At the PET-OMat-S (machine-learned potential) level, the W-Pt compound W₈Pt (I4/mmm, #139) (at 4 GPa) shows a mean atomic volume of 15.9 Å³/atom.
At the r²SCAN level, Ca3NbAu4 (P4/mmm) shows a mean atomic volume of 21.8 Å³/atom.